Relaxed structures from a DFT study of an O vacancy near the interface of Al2SiO5 on GaN(0001)

They can include metastable forms and reference structures, such as a clean host or a free molecule. Learned potentials proposed many of the starting structures, and made any amorphous part.

A reaction's end (Al30Ga75H6N75O75Si15), relaxed in r2SCAN:
276
Lattice="11.4785 0 0 -0.4415 11.47 0 0.5053 -0.5656 23.5528" pbc="T T T"
N 3.589 0.934 0.027
N 7.24 8.623 0.041
N 0.997 10.146 0.038
N 0.469 1.672 0.061
N 2.704 3.971 0.081
N 8.08 5.565 0.078
N 10.288 7.856 0.067
N 9.383 10.882 0.076
Ga 8.46 0.737 0.495
Ga 5.386 1.509 0.494
Ga 7.573 3.745 0.549
Ga 3.644 7.55 0.531
Ga 10.687 3.012 0.648
Ga 4.512 4.53 0.583
Ga 1.426 5.303 0.633
Ga 9.882 6.013 0.612
Ga 6.7 6.84 0.621
Ga 5.847 9.846 0.557
Ga 2.822 10.563 0.586
Ga 2.246 2.201 0.688
Ga 0.591 8.34 0.657
Ga 8.939 9.09 0.723
Ga -0.329 11.387 0.718
N 8.471 0.691 2.479
N 5.396 1.449 2.476
N 7.598 3.742 2.516
N 3.618 7.564 2.53
N 5.846 9.883 2.527
N 2.292 2.194 2.613
N 10.689 2.98 2.595
N 4.511 4.501 2.553
N 1.429 5.295 2.584
N 9.827 6.04 2.571
N 6.724 6.813 2.579
N 0.563 8.334 2.59
N 8.948 9.101 2.639
N 2.757 10.619 2.552
N -0.346 11.38 2.636
Ga 6.714 0.189 3.167
Ga 3.644 0.925 3.194
Ga 8.909 2.468 3.175
Ga 5.833 3.23 3.163
Ga 2.752 3.997 3.197
Ga 11.143 4.767 3.215
Ga 8.046 5.527 3.181
Ga 4.947 6.29 3.17
Ga 1.886 7.062 3.232
Ga 10.274 7.816 3.232
Ga 7.155 8.595 3.204
Ga 4.079 9.342 3.175
Ga 1.004 10.116 3.236
Ga 9.349 10.899 3.225
Ga 0.528 1.701 3.252
N 6.717 0.177 5.132
N 8.92 2.456 5.134
N 5.831 3.222 5.124
N 8.044 5.516 5.14
N 4.945 6.282 5.13
N 4.069 9.344 5.141
N 3.628 0.924 5.155
N 0.535 1.688 5.199
N 2.741 3.98 5.156
N 11.14 4.751 5.162
N 1.866 7.054 5.178
N 10.265 7.821 5.18
N 7.154 8.586 5.157
N 0.985 10.114 5.185
N 9.361 10.885 5.171
Ga 11.568 -0.098 5.832
Ga 8.479 0.683 5.797
Ga 5.388 1.447 5.781
Ga 2.308 2.2 5.814
Ga 10.682 2.969 5.791
Ga 7.594 3.728 5.77
Ga 4.508 4.501 5.772
Ga 1.428 5.263 5.795
Ga 9.813 6.027 5.778
Ga 6.706 6.79 5.766
Ga 3.641 7.558 5.792
Ga 0.554 8.333 5.826
Ga 8.922 9.093 5.795
Ga 5.827 9.86 5.787
Ga 2.752 10.611 5.818
N 8.489 0.673 7.75
N 5.372 1.446 7.732
N 10.685 2.961 7.744
N 7.592 3.715 7.727
N 4.497 4.494 7.727
N 1.427 5.257 7.742
N 9.821 6.02 7.722
N 6.698 6.778 7.718
N 3.639 7.544 7.737
N 8.924 9.081 7.75
N 5.821 9.854 7.742
N 11.555 -0.113 7.8
N 2.297 2.186 7.787
N 0.562 8.34 7.78
N 2.738 10.6 7.785
Ga 6.708 0.182 8.348
Ga 8.042 5.514 8.316
Ga 3.632 0.903 8.418
Ga 0.511 1.68 8.397
Ga 8.925 2.457 8.386
Ga 5.813 3.23 8.371
Ga 2.746 3.989 8.393
Ga 11.144 4.744 8.361
Ga 4.938 6.263 8.401
Ga 1.884 7.039 8.388
Ga 10.265 7.806 8.359
Ga 7.149 8.56 8.357
Ga 4.062 9.308 8.414
Ga 9.338 10.852 8.436
Ga 0.98 10.12 8.472
N 8.06 5.517 10.246
N 6.698 0.205 10.273
N 5.8 3.237 10.323
N 11.155 4.734 10.314
N 1.89 7.028 10.321
N 10.293 7.788 10.293
N 7.136 8.538 10.296
N 3.623 0.885 10.397
N 0.484 1.67 10.362
N 8.932 2.465 10.353
N 2.731 3.984 10.361
N 4.929 6.233 10.36
N 4.061 9.269 10.361
N 9.291 10.836 10.426
N 0.962 10.144 10.49
Ga 2.269 2.186 10.883
Ga 7.581 3.765 10.876
Ga 9.817 6.019 10.858
Ga 6.705 6.751 10.896
Ga 0.567 8.291 10.932
Ga 5.833 9.852 10.873
Ga 8.417 0.694 10.989
Ga 5.39 1.439 10.95
Ga 10.684 2.986 10.985
Ga 1.422 5.275 10.965
Ga 8.898 8.988 11.009
Ga 11.474 -0.085 11.059
Ga 4.487 4.483 11.053
Ga 3.632 7.5 11.111
Ga 2.803 10.549 11.11
H 9.011 8.588 12.48
O 6.008 10.289 12.586
O 2.191 2.104 12.74
O 7.541 3.791 12.728
O 9.771 5.656 12.705
O 6.813 6.364 12.684
O 0.914 8.1 12.739
O 5.426 1.762 12.821
O 11.07 0.359 12.922
O 8.305 1.064 12.877
O 11.065 3.141 12.893
O 4.152 4.116 12.922
O 1.182 5.405 12.872
O 3.571 7.035 12.888
O 3.269 10.261 12.869
Al 0.592 1.777 13.529
Al 7.062 2.236 13.47
Al 11.118 4.816 13.499
Al 8.175 5.389 13.516
Al 3.82 2.155 13.605
Al 2.16 6.609 13.788
Al 9.487 0.153 13.889
O 8.156 10.039 13.991
Si 6.465 10.028 14.067
Si 0.514 8.735 14.167
Al 6.313 6.983 14.291
Si 2.797 10.68 14.337
O 1.236 10.152 14.394
O 3.329 0.778 14.545
Si 4.264 4.687 14.456
O 10.466 8.701 14.512
O 8.083 6.967 14.646
O 5.947 8.608 14.623
O 8.795 4.424 14.867
O 5.553 5.515 14.868
Al 8.796 8.566 14.867
O 6.506 -0.317 15.119
O 6.937 2.503 15.142
O 4.025 3.163 15.133
O 2.961 5.481 15.11
O 1.194 7.51 15.079
O 0.774 1.8 15.214
O 11.197 5.257 15.273
O 9.733 0.741 15.463
O 3.479 10.165 15.799
Si 9.767 4.764 16.044
Al 0.096 6.768 16.424
O 8.612 9.242 16.412
H 4.871 1.024 16.497
Al 1.017 0.818 16.554
Al 5.113 10.983 16.55
Si 6.871 2.8 16.674
Al 3.466 2.497 16.772
O 0.737 10.581 16.841
O 10.14 3.391 16.87
O 9.683 6.131 16.949
Al 9.507 1.324 17.022
O 1.839 3.545 17.041
Al 2.831 5.144 16.982
O 2.626 1.01 17.323
H 5.607 2.422 17.286
O 7.042 4.252 17.335
O 1.463 6.211 17.427
O 11.156 8.159 17.396
Al 2.641 10.668 17.361
O 7.822 1.707 17.516
Al 0.255 3.256 17.715
O 4.116 3.994 17.658
O 3.881 6.684 17.704
O 6.691 6.907 17.742
Si 8.132 9.695 17.831
O 6.519 10.112 17.753
O 11.293 1.395 17.882
Si 0.375 9.442 17.96
O 9.35 -0.263 18.223
Al 8.421 6.744 18.227
O 2.005 9.097 18.2
O 4.194 10.785 18.184
Al 5.695 4.166 18.525
Si 5.311 6.963 18.547
Al 2.388 7.374 18.464
O 8.472 8.46 18.829
O 11.34 4.109 19.178
Al 5.432 10.107 19.213
O 11.226 10.211 19.197
Al 10.732 0.158 19.266
O 8.873 5.366 19.313
O 4.935 8.345 19.334
Al 7.548 1.761 19.387
O 9.173 2.573 19.484
O 5.406 5.626 19.536
O 6.226 2.877 19.612
Si 9.78 4.121 19.68
O 7.087 0.105 19.939
O 2.062 6.975 20.061
O 10.679 0.911 20.91
O 5.342 10.07 21.084
O 1.739 -0.363 21.295
O 7.654 1.979 21.342
O 1.427 2.574 21.306
O 10.135 3.833 21.308
O 2.336 4.735 21.307
O 9.391 7.326 21.31
O 6.362 7.518 21.341
O 8.037 9.884 21.328
O 4.622 2.619 21.395
O 2.928 9.058 21.358
Al 9.434 2.163 21.533
Si 6.244 2.958 21.51
O 6.709 4.499 21.5
Al 5.679 5.895 21.502
O 0.282 6.032 21.475
Si 2.429 6.364 21.5
O 4.059 6.692 21.496
Al 4.613 8.458 21.494
O 0.233 8.658 21.45
Si 6.753 10.836 21.471
Al 0.472 4.242 21.577
Al 7.935 8.165 21.692
Al 0.832 1.001 21.759
Al 3.062 3.212 21.787
Si 1.519 9.602 21.814
Si 10.876 7.325 21.862
H 4.046 0.367 22.559
H 8.549 5.014 22.611
H 9.897 10.238 22.61
N 7.182 -0.324 23.25
N 9.467 1.946 23.429
N 6.316 2.708 23.415
N 2.321 6.531 23.37
N 11.702 4.177 23.519
N 5.48 5.729 23.526
N 4.633 8.751 23.481

A reaction's end (Al30Ga75H6N75O75Si15), relaxed in r2SCAN:
276
Lattice="11.4785 0 0 -0.4415 11.47 0 0.5053 -0.5656 23.5528" pbc="T T T"
N 3.567 0.935 0.033
N 0.979 10.139 0.042
N 0.44 1.676 0.079
N 2.665 3.976 0.083
N 8.043 5.562 0.103
N 10.272 7.85 0.074
N 7.224 8.62 0.074
N 9.365 10.875 0.089
Ga 8.439 0.723 0.519
Ga 5.366 1.499 0.507
Ga 3.616 7.549 0.501
Ga 10.654 3.023 0.643
Ga 7.542 3.74 0.564
Ga 4.476 4.525 0.585
Ga 1.388 5.312 0.613
Ga 9.855 6.006 0.611
Ga 6.668 6.837 0.633
Ga 5.823 9.843 0.562
Ga 2.805 10.559 0.581
Ga 2.221 2.204 0.69
Ga 0.579 8.331 0.654
Ga 8.928 9.083 0.739
Ga -0.346 11.383 0.723
N 8.453 0.684 2.498
N 5.378 1.445 2.487
N 7.575 3.737 2.529
N 3.598 7.561 2.518
N 5.827 9.88 2.534
N 2.273 2.192 2.616
N 10.664 2.981 2.594
N 4.488 4.496 2.556
N 1.404 5.294 2.575
N 9.806 6.037 2.572
N 6.701 6.809 2.59
N 0.546 8.33 2.59
N 2.74 10.617 2.551
N -0.364 11.376 2.641
N 8.932 9.098 2.654
Ga 6.695 0.183 3.177
Ga 3.625 0.922 3.196
Ga 0.507 1.702 3.246
Ga 8.889 2.465 3.184
Ga 5.81 3.227 3.172
Ga 2.727 3.998 3.192
Ga 11.123 4.766 3.216
Ga 8.026 5.524 3.184
Ga 4.922 6.288 3.167
Ga 1.87 7.058 3.224
Ga 10.26 7.81 3.233
Ga 7.136 8.592 3.207
Ga 4.06 9.335 3.171
Ga 0.988 10.112 3.233
Ga 9.334 10.896 3.235
N 6.703 0.174 5.141
N 8.904 2.453 5.144
N 5.816 3.22 5.135
N 8.031 5.513 5.144
N 4.929 6.278 5.128
N 4.055 9.34 5.14
N 3.617 0.922 5.159
N 0.52 1.688 5.196
N 2.725 3.98 5.155
N 11.124 4.749 5.165
N 1.852 7.05 5.174
N 10.252 7.816 5.182
N 7.14 8.583 5.162
N 0.971 10.111 5.184
N 9.345 10.884 5.182
Ga 11.557 -0.098 5.828
Ga 8.462 0.68 5.808
Ga 5.378 1.443 5.788
Ga 2.294 2.199 5.808
Ga 10.668 2.967 5.792
Ga 7.581 3.729 5.776
Ga 4.492 4.5 5.774
Ga 1.413 5.26 5.793
Ga 9.797 6.025 5.782
Ga 6.69 6.786 5.764
Ga 3.627 7.553 5.787
Ga 0.541 8.329 5.823
Ga 8.91 9.088 5.794
Ga 5.812 9.857 5.787
Ga 2.74 10.608 5.813
N 5.374 1.44 7.744
N 10.676 2.958 7.746
N 7.586 3.72 7.735
N 4.488 4.492 7.731
N 1.415 5.253 7.743
N 9.807 6.02 7.73
N 6.687 6.774 7.716
N 3.631 7.537 7.731
N 8.918 9.078 7.749
N 5.811 9.851 7.744
N 11.547 -0.109 7.794
N 8.472 0.671 7.768
N 2.289 2.185 7.78
N 0.553 8.335 7.779
N 2.732 10.597 7.78
Ga 8.029 5.521 8.331
Ga 7.14 8.554 8.348
Ga 6.696 0.166 8.371
Ga 3.625 0.904 8.405
Ga 0.507 1.681 8.396
Ga 8.917 2.46 8.389
Ga 5.808 3.232 8.37
Ga 2.736 3.985 8.39
Ga 11.13 4.742 8.361
Ga 4.931 6.263 8.405
Ga 1.879 7.034 8.382
Ga 10.258 7.805 8.364
Ga 4.053 9.299 8.408
Ga 9.333 10.848 8.428
Ga 0.97 10.119 8.455
N 6.691 0.174 10.326
N 5.805 3.241 10.32
N 11.14 4.733 10.315
N 8.046 5.536 10.268
N 1.892 7.02 10.313
N 10.292 7.792 10.305
N 7.131 8.537 10.276
N 3.629 0.89 10.378
N 0.49 1.673 10.363
N 8.928 2.473 10.36
N 2.726 3.979 10.361
N 4.927 6.237 10.367
N 4.053 9.259 10.352
N 9.295 10.835 10.414
N 0.956 10.146 10.466
Ga 5.39 1.45 10.942
Ga 2.278 2.179 10.888
Ga 7.58 3.781 10.884
Ga 1.41 5.271 10.949
Ga 9.812 6.024 10.87
Ga 6.692 6.772 10.929
Ga 0.575 8.293 10.921
Ga 5.822 9.824 10.881
Ga 11.477 -0.085 11.046
Ga 8.431 0.695 10.967
Ga 10.688 2.984 10.994
Ga 4.484 4.486 11.045
Ga 8.886 8.991 10.998
Ga 3.625 7.494 11.126
Ga 2.792 10.554 11.064
H 8.929 8.608 12.474
O 2.247 2.039 12.749
O 7.547 3.841 12.741
O 9.762 5.676 12.721
O 6.782 6.467 12.745
O 1.029 8.136 12.703
O 5.981 9.839 12.67
O 8.29 1.026 12.849
O 5.476 1.761 12.81
O 1.156 5.407 12.845
O 3.276 10.308 12.81
O 11.082 0.366 12.901
O 11.085 3.132 12.901
O 4.179 4.133 12.902
O 3.596 7.02 12.915
Al 0.626 1.758 13.537
Al 7.109 2.261 13.461
Al 11.105 4.813 13.51
Al 8.156 5.46 13.54
Al 3.87 2.125 13.606
Al 2.162 6.565 13.77
Al 9.523 0.198 13.879
O 8.177 10.082 14.034
Si 0.588 8.745 14.13
Si 6.519 10.067 14.116
O 10.517 8.733 14.337
Si 2.865 10.659 14.31
Si 4.279 4.702 14.439
Al 6.295 7.087 14.384
O 1.302 10.149 14.435
O 3.543 0.735 14.599
O 8.069 7.073 14.663
Al 8.902 8.604 14.848
O 8.774 4.555 14.919
O 5.491 5.624 14.89
O 1.218 7.481 15.028
O 5.993 8.731 15.037
O 7.175 2.425 15.13
O 4.156 3.161 15.091
O 2.878 5.331 15.081
O 6.456 -0.299 15.157
O 0.882 1.733 15.185
O 11.216 5.251 15.281
O 9.718 0.799 15.438
O 3.569 9.992 15.688
Si 9.784 4.814 16.082
Al 0.167 6.797 16.419
O 8.846 9.254 16.406
Al 5.372 10.072 16.382
Si 6.71 2.528 16.64
Al 1.431 1.314 16.72
Al 4.319 2.353 16.744
Al 2.582 4.764 16.885
Al 9.484 1.195 17.042
O 10.043 3.486 16.988
O 9.784 6.2 16.995
O 1.015 10.926 16.974
O 3.154 1.124 17.232
O 1.539 3.313 17.177
O 11.384 8.338 17.2
Al 2.857 10.73 17.24
O 6.849 4.019 17.304
O 1.53 6.128 17.385
O 7.798 1.593 17.559
O 4.035 3.957 17.631
O 4.032 6.879 17.656
O 6.703 9.827 17.733
O 6.788 6.896 17.799
Si 8.339 9.605 17.841
Si 0.582 9.601 17.87
O 4.49 10.65 17.893
O 11.265 1.429 17.986
Al 11.494 3.246 17.954
O 2.174 9.14 18.112
O 9.421 -0.325 18.24
Al 8.498 6.74 18.266
Al 2.487 7.363 18.365
Al 5.619 4.165 18.545
Si 5.379 6.998 18.568
O 8.711 8.406 18.845
O 11.332 10.21 19.148
Al 5.581 10.108 19.181
Al 10.807 0.134 19.275
O 8.788 5.359 19.342
Al 7.486 1.738 19.37
O 11.255 4.141 19.42
O 5.07 8.375 19.42
O 5.393 5.634 19.535
O 9.085 2.594 19.567
O 6.138 2.827 19.611
H 3.947 0.758 19.831
Si 9.646 4.135 19.822
O 7.132 0.038 19.874
O 2.082 6.977 19.972
H 3.524 0.215 20.114
O 10.641 0.898 20.92
O 5.321 10.123 21.092
O 1.677 -0.365 21.327
O 1.377 2.571 21.303
O 2.304 4.737 21.264
O 9.365 7.296 21.341
O 2.902 9.07 21.339
O 8.009 9.864 21.34
O 7.559 1.876 21.355
O 4.568 2.624 21.427
O 9.985 3.845 21.431
Si 2.401 6.371 21.434
O 6.364 7.488 21.384
Si 6.189 2.925 21.53
Al 0.41 4.248 21.503
O 6.68 4.459 21.486
Al 5.657 5.878 21.508
O 0.284 6.055 21.452
O 4.038 6.699 21.479
Al 4.607 8.475 21.451
O 0.201 8.663 21.455
Si 6.744 10.847 21.482
Al 9.359 2.124 21.552
Al 7.92 8.15 21.738
Al 0.784 1.007 21.785
Al 3.006 3.222 21.79
Si 1.493 9.598 21.818
Si 10.859 7.328 21.87
H 4.033 0.374 22.565
H 8.518 5 22.636
H 9.874 10.233 22.622
N 7.169 -0.334 23.271
N 2.299 6.53 23.344
N 9.425 1.927 23.444
N 6.284 2.7 23.429
N 11.669 4.181 23.492
N 5.454 5.717 23.523
N 4.615 8.752 23.467

A reaction's end (Al30Ga75H6N75O75Si15), relaxed in r2SCAN:
276
Lattice="11.4785 0 0 -0.4415 11.47 0 0.5053 -0.5656 23.5528" pbc="T T T"
N 3.57 0.921 0.026
N 2.67 3.956 -0.001
N 7.215 8.607 0.042
N 0.972 10.129 0.027
N 0.44 1.656 0.085
N 8.05 5.557 0.088
N 10.267 7.851 0.057
N 9.358 10.87 0.072
Ga 8.433 0.719 0.496
Ga 5.366 1.488 0.498
Ga 3.611 7.534 0.498
Ga 5.818 9.831 0.543
Ga 10.662 3.01 0.643
Ga 7.563 3.737 0.569
Ga 4.467 4.508 0.551
Ga 1.408 5.283 0.583
Ga 9.854 6.013 0.614
Ga 6.668 6.826 0.617
Ga 0.577 8.319 0.638
Ga 2.797 10.553 0.572
Ga 2.227 2.206 0.66
Ga 8.917 9.079 0.718
Ga -0.35 11.369 0.721
N 8.451 0.687 2.478
N 5.381 1.443 2.477
N 7.583 3.738 2.528
N 4.488 4.494 2.53
N 3.599 7.56 2.506
N 5.826 9.882 2.513
N 2.739 10.617 2.539
N 2.277 2.195 2.594
N 10.667 2.979 2.591
N 1.413 5.288 2.551
N 9.807 6.04 2.57
N 6.702 6.808 2.572
N 0.547 8.329 2.574
N 8.928 9.1 2.634
N -0.364 11.373 2.635
Ga 6.697 0.184 3.165
Ga 3.625 0.925 3.18
Ga 0.513 1.702 3.233
Ga 8.894 2.464 3.181
Ga 5.811 3.229 3.156
Ga 2.733 3.996 3.18
Ga 11.131 4.766 3.199
Ga 8.027 5.526 3.177
Ga 4.923 6.284 3.151
Ga 1.869 7.053 3.206
Ga 10.259 7.816 3.22
Ga 7.133 8.592 3.189
Ga 4.061 9.337 3.157
Ga 0.989 10.11 3.223
Ga 9.331 10.899 3.22
N 6.708 0.183 5.13
N 3.62 0.933 5.144
N 8.909 2.461 5.142
N 5.818 3.229 5.122
N 2.731 3.989 5.143
N 11.131 4.754 5.15
N 8.029 5.52 5.133
N 4.931 6.286 5.115
N 7.139 8.593 5.142
N 4.059 9.351 5.125
N 0.525 1.698 5.184
N 1.854 7.057 5.157
N 10.251 7.826 5.168
N 0.973 10.122 5.172
N 9.347 10.899 5.166
Ga 11.559 -0.085 5.817
Ga 8.465 0.69 5.805
Ga 5.38 1.453 5.777
Ga 2.297 2.21 5.797
Ga 10.676 2.975 5.788
Ga 7.582 3.736 5.768
Ga 4.496 4.51 5.766
Ga 1.418 5.268 5.782
Ga 9.8 6.027 5.759
Ga 6.693 6.798 5.751
Ga 3.629 7.565 5.77
Ga 0.543 8.339 5.804
Ga 8.907 9.104 5.771
Ga 5.816 9.867 5.776
Ga 2.743 10.62 5.797
N 5.377 1.455 7.735
N 10.687 2.972 7.749
N 7.588 3.73 7.73
N 4.493 4.513 7.726
N 1.423 5.27 7.732
N 9.806 6.02 7.7
N 6.696 6.795 7.701
N 3.632 7.565 7.714
N 8.914 9.108 7.718
N 5.819 9.87 7.734
N 11.554 -0.084 7.787
N 8.478 0.687 7.767
N 2.293 2.205 7.767
N 0.551 8.355 7.758
N 2.737 10.62 7.762
Ga 8.03 5.533 8.317
Ga 10.239 7.815 8.304
Ga 7.15 8.575 8.34
Ga 6.7 0.184 8.369
Ga 3.624 0.927 8.395
Ga 0.524 1.7 8.408
Ga 8.925 2.477 8.387
Ga 5.809 3.246 8.366
Ga 2.74 4 8.389
Ga 11.138 4.762 8.354
Ga 4.936 6.295 8.385
Ga 1.88 7.056 8.361
Ga 4.06 9.329 8.392
Ga 0.977 10.142 8.433
Ga 9.344 10.867 8.423
N 10.249 7.8 10.214
N 6.695 0.201 10.328
N 5.8 3.256 10.321
N 11.156 4.763 10.311
N 8.042 5.544 10.256
N 4.93 6.297 10.337
N 1.884 7.061 10.297
N 7.154 8.565 10.271
N 4.068 9.311 10.339
N 3.623 0.918 10.361
N 0.522 1.701 10.387
N 8.943 2.492 10.365
N 2.736 4.001 10.359
N 0.97 10.174 10.447
N 9.318 10.862 10.416
Ga 9.81 6.048 10.849
Ga 0.523 8.321 10.824
Ga 5.37 1.466 10.942
Ga 2.312 2.213 10.943
Ga 7.578 3.79 10.875
Ga 1.431 5.306 10.942
Ga 6.7 6.799 10.914
Ga 5.841 9.848 10.882
Ga 8.443 0.71 10.963
Ga 10.709 3.012 10.988
Ga 4.499 4.543 11.017
Ga 8.913 9.006 10.989
Ga 2.799 10.59 11.047
Ga 11.499 -0.06 11.061
Ga 3.619 7.553 11.087
H 9.076 8.666 12.481
O 0.345 8.127 12.595
O 7.489 3.819 12.733
O 9.755 5.646 12.694
O 6.825 6.501 12.728
O 6.094 9.808 12.665
O 5.413 1.71 12.822
O 2.314 2.021 12.825
O 4.168 4.613 12.831
O 3.339 10.509 12.81
O 11.116 0.401 12.942
O 8.285 1.009 12.858
O 11.136 3.17 12.892
O 1.243 5.412 12.851
O 3.46 7.366 12.895
Al 7.059 2.233 13.445
Al 11.152 4.864 13.472
Al 8.15 5.429 13.523
Al 0.654 1.815 13.568
Al 3.874 1.862 13.814
Al 2.427 6.352 13.818
Al 9.539 0.222 13.89
Si 0.571 8.513 14.092
Si 6.606 10.033 14.12
O 8.287 10.042 14.076
O 1.28 9.941 14.265
Si 2.806 10.527 14.314
Si 4.49 4.618 14.412
Al 6.368 7.088 14.386
O 8.12 7.058 14.666
O 3.264 0.584 14.825
O 4.448 3.098 14.907
O 8.731 4.498 14.894
O 5.657 5.599 14.905
O 1.429 7.365 14.906
O 10.684 8.207 14.914
Al 8.976 8.542 14.953
O 6.052 8.72 15.047
O 6.471 -0.322 15.117
O 7.211 2.31 15.115
O 3.114 5.289 15.136
O 11.178 5.262 15.245
O 0.826 1.888 15.254
O 9.793 0.756 15.47
O 3.558 9.867 15.676
Si 9.753 4.793 16.036
Al 0.112 6.875 16.258
Al 5.367 10.076 16.352
O 8.874 9.308 16.454
Al 1.198 0.914 16.576
Si 6.705 2.46 16.59
O 0.886 10.631 16.72
H 5.441 1.769 16.914
O 10.081 3.411 16.884
Al 9.497 1.329 17.017
Al 2.868 5.083 16.955
O 9.676 6.141 16.968
O 6.755 3.942 17.213
Al 2.813 10.664 17.217
O 1.495 6.194 17.269
O 1.75 3.519 17.374
O 2.758 0.968 17.499
O 7.801 1.59 17.543
O 11.383 8.154 17.465
O 3.9 6.665 17.682
O 6.708 6.837 17.732
O 6.675 9.841 17.719
Al 11.58 3.274 17.829
O 4.098 3.984 17.776
O 11.308 1.413 17.899
Si 0.541 9.518 17.893
Si 8.313 9.63 17.877
O 4.455 10.69 17.851
Al 3.085 2.581 18.132
O 2.167 9.157 18.14
Al 8.433 6.696 18.233
O 9.392 -0.306 18.29
Al 2.341 7.361 18.36
Si 5.318 6.933 18.537
Al 5.699 4.145 18.572
O 8.61 8.369 18.839
Al 5.527 10.085 19.143
O 11.382 10.3 19.115
Al 10.791 0.169 19.262
O 11.223 4.142 19.282
O 8.715 5.291 19.304
O 4.976 8.342 19.286
Al 7.502 1.705 19.365
O 9.115 2.543 19.513
O 5.426 5.618 19.546
O 6.157 2.793 19.593
H 3.022 2.466 19.71
Si 9.657 4.103 19.75
O 7.08 0.028 19.869
O 2.043 6.957 19.973
O 10.64 0.877 20.918
O 5.304 10.06 21.04
O 2.298 4.711 21.245
O 1.713 -0.355 21.319
O 7.596 1.875 21.34
O 9.36 7.278 21.316
O 6.335 7.493 21.339
O 2.884 9.037 21.329
O 7.995 9.845 21.307
O 1.285 2.582 21.367
O 10.012 3.831 21.367
Si 2.387 6.342 21.425
O 0.185 8.669 21.43
Al 9.383 2.118 21.543
O 4.628 2.507 21.486
O 6.66 4.435 21.483
Al 5.652 5.866 21.5
O 0.278 6.039 21.457
O 4.025 6.676 21.45
Al 4.576 8.447 21.469
Si 6.719 10.809 21.452
Si 6.218 2.889 21.567
Al 3.019 3.149 21.645
Al 0.405 4.234 21.564
Al 7.908 8.131 21.699
Al 0.774 0.985 21.794
Si 1.487 9.597 21.803
Si 10.853 7.322 21.852
H 4.042 0.371 22.558
H 8.533 4.992 22.621
H 9.874 10.226 22.606
N 7.154 -0.35 23.237
N 2.297 6.514 23.33
N 9.437 1.925 23.433
N 6.317 2.689 23.444
N 11.658 4.18 23.513
N 5.453 5.712 23.506
N 4.605 8.739 23.457
